First-principles data

| crystal | system | functional | remark | result |
|---|---|---|---|---|
| otherwise H-terminated Si(110) | band of the bend of SiH bonded to three Si (4 modes per cell) at the reacting site before the step SiH3* → SiH* + H2(g) (at two bonded surface atoms (Si-SiH3 and Si-H)), A_cell = 1.3 nm² | DFT (PBEsol) | not checked against measurements | infrared intensity (per cell, field normal to the surface) 1.4 km/mol |
| hydroxylated α-cristobalite SiO2(101) (single silanols, 4.9 OH/nm²) | band of the O-H stretch of weakly hydrogen-bonded OH bonded to Ga and Si (one mode per cell) at the reacting site after the step O-H* + GaMe3 → O-GaMe2* + CH4, A_cell = 1.6 nm² | DFT (PBEsol) | not checked against measurements; the product may have lower forms; rough, from few k-points | infrared intensity (per cell, summed over both in-plane directions) 20 km/mol |